Calculated properties

Crystal & Symmetry & System & Method & Remark & Energy of the lowest plasmon for the best-conducting or the mean polarisation [eV] \\
\hline
PdAuAl4 & P4/mmm & - & r²SCAN, for the best-conducting or the mean polarisation & - & 2.56 \\
Cu3Al5 & F-43m & - & r²SCAN, for the best-conducting or the mean polarisation & above a zero of ε1 at 2.10 eV that is too damped to count & 16.93 \\
tetragonal NaW$_{2}$O$_{6}$ (sodium tungsten oxide) & P4/mmm & - & r²SCAN, for the best-conducting or the mean polarisation & - & 2.03 \\
Li2Mg2HgCd5 & P21/m & - & r²SCAN, for the best-conducting or the mean polarisation & - & 8.66 \\
orthorhombic Nb$_{5}$N$_{7}$ (niobium nitride) & Immm & wavelength: 633, thickness: 200 & PBEsol, for the best-conducting or the mean polarisation & - & 14.46 \\
tetragonal HfZr$_{2}$N$_{3}$ (hafnium zirconium nitride) & I4/mmm & wavelength: 633, thickness: 10 & r²SCAN, for the best-conducting or the mean polarisation & - & 3.34 \\
Mg5Ga3 & I4/mcm & - & r²SCAN, for the best-conducting or the mean polarisation & - & 12.84 \\
orthorhombic LuCo$_{2}$SiC & Cmcm & - & r²SCAN+rVV10, for the best-conducting or the mean polarisation & - & 18.53 \\
tetragonal BaCuBiAs (barium copper bismuth arsenide) & I4/mmm & wavelength: 555, thickness: 10 & r²SCAN, for the best-conducting or the mean polarisation & - & 2.34 \\
cubic Zn-Al compound ZnAl$_{3}$ & Pm$\bar{3}$m & - & r²SCAN, for the best-conducting or the mean polarisation & - & 15.84 \\
triclinic TlPbTe$_{2}$Cl$_{2}$ & P$\bar{1}$ & - & r²SCAN+rVV10, for the best-conducting or the mean polarisation & above a zero of ε1 at 2.60 eV that is too damped to count & 9.54 \\
cubic Sc-Mg-Cu compound ScMgCu$_{2}$ & Fm$\bar{3}$m & wavelength: 250, thickness: 10 & PBEsol, for the best-conducting or the mean polarisation & above a zero of ε1 at 3.51 eV that is too damped to count & 12.85 \\
orthorhombic CaBiI (calcium bismuth iodide) & Cmcm & - & r²SCAN, for the best-conducting or the mean polarisation & - & 2.43 \\
Pd2Cu2Zn3Sn & R-3m & - & r²SCAN+rVV10, for the best-conducting or the mean polarisation & - & 13.09 \\
hexagonal Ca-Au compound CaAu$_{2}$ & P6/mmm & - & r²SCAN+rVV10, for the best-conducting or the mean polarisation & - & 8.42 \\
tetragonal Ni-Be-Al compound Ni$_{2}$Be$_{2}$Al & I4/mmm & - & r²SCAN, for the best-conducting or the mean polarisation & above a zero of ε1 at 2.31 eV that is too damped to count & 18.84 \\
TiCrRe2 & Fm-3m & wavelength: 633, thickness: 10 & PBE, for the best-conducting or the mean polarisation & - & 15.20 \\
Ca5Hf2Ta2N8 & P-3m1 & - & r²SCAN+rVV10, for the best-conducting or the mean polarisation & above a zero of ε1 at 1.71 eV that is too damped to count & 13.89 \\
hexagonal ThN$_{6}$ (thorium nitride) & P6$_{3}$/m & - & r²SCAN, for the best-conducting or the mean polarisation & above a zero of ε1 at 0.44 eV that is too damped to count & 3.31 \\
hexagonal Li-Cu-Al compound LiCuAl & P6$_{3}$/mmc & - & r²SCAN, for the best-conducting or the mean polarisation & - & 14.12 \\
rhombohedral Pd$_{3}$Te$_{2}$ (palladium telluride) & R32 & - & r²SCAN, for the best-conducting or the mean polarisation & - & 15.58 \\
tetragonal Li-Pd-Pb compound Li$_{3}$Pd$_{4}$Pb & P4/mmm & wavelength: 633, thickness: 10 & r²SCAN, for the best-conducting or the mean polarisation & - & 7.82 \\
NbTe4 & P4/mcc & wavelength: 633, thickness: 10 & r²SCAN, for the best-conducting or the mean polarisation & - & 0.78 \\
trigonal GaSi$_{2}$N$_{2}$ & P$\bar{3}$m1 & wavelength: 633, thickness: 10 & PBEsol, for the best-conducting or the mean polarisation & - & 4.52 \\